DFT results

## a-In–Ga–Zn–O with cation ratio In:Ga:Zn = 3:2:1, In atom (bonded to 5 O; 3.48 Å from the defect) at an O vacancy holding one H (charge -1; as H on metal; the missing O was bonded to 2 In, 1 Ga and 1 Zn; nearest metals Ga at 2.1 Å, In at 2.1 Å, Zn at 2.5 Å, In at 2.5 Å and In at 3.6 Å)
DFT (r2SCAN) results
remark: not checked against measurements; a learned potential made the glass; metals trap two of the electrons, and in HSE06 such forms are almost never as stable as charge +1; includes a lasting rearrangement of the glass; without the cell's charged background, about 0.2 eV higher per unit of positive charge; with the core hole its sign may differ
initial-state indium 1s core-electron binding energy minus its mean value in the film without defects: -0.01 eV
defect-induced initial-state shift in the In 1s binding energy of the same atom: -0.12 eV

## amorphous indium-zinc oxide (2:1 In:Zn), In atom (bonded to 5 O; to 6 O without the defect; 1.93 Å from the defect) at an O vacancy with one H 3.3 Å away (charge -1; as H on metal; the missing O was bonded to 3 In and 1 Zn; the metals nearest to the vacant site are In at 1.8 Å, In at 1.9 Å, In at 2.0 Å, In at 3.4 Å and In at 3.5 Å)
DFT (r2SCAN) results
remark: not checked against measurements; a learned potential made the glass; metals trap two of the electrons, and in HSE06 such forms are almost never as stable as charge +1; without the cell's charged background, about 0.2 eV higher per unit of positive charge; with the core hole its sign may differ
initial-state indium 1s core-electron binding energy minus its mean value in the film without defects: 0.59 eV
defect-induced initial-state shift in the In 1s binding energy of the same atom: 0.69 eV

## amorphous indium-gallium oxide (2:1 In:Ga), In atom (bonded to 6 O; 3.74 Å from the defect) at an O vacancy holding two H (charge 0; as two H on metals; the missing O was bonded to 2 In and 1 Ga; nearest metals Ga at 1.9 Å, In at 2.0 Å, In at 2.1 Å, In at 3.4 Å and In at 3.8 Å)
DFT (r2SCAN) results
remark: not checked against measurements; a learned potential made the glass; the structure isn't a minimum in HSE06; includes a lasting rearrangement of the glass; with the core hole its sign may differ
initial-state indium 1s core-electron binding energy minus its mean value in the film without defects: 0.21 eV
defect-induced initial-state shift in the In 1s binding energy of the same atom: -0.33 eV

## amorphous In-Ga-Zn oxide (In:Ga:Zn = 4:1:1), In atom (bonded to 4 O; 3.21 Å from the defect) at an O vacancy holding one H (charge -1; as H on metal; the missing O was bonded to 1 In and 2 Ga; nearest metals Ga at 1.6 Å, In at 1.7 Å, Ga at 2.1 Å, In at 3.5 Å and In at 3.6 Å)
DFT (r2SCAN) results
remark: not checked against measurements; a learned potential made the glass; it may ionize in a larger cell; metals trap two of the electrons, and in HSE06 such forms are almost never as stable as charge +1; without the cell's charged background, about 0.2 eV higher per unit of positive charge; with the core hole its sign may differ
initial-state indium 1s core-electron binding energy minus its mean value in the film without defects: 0.38 eV
defect-induced initial-state shift in the In 1s binding energy of the same atom: -0.02 eV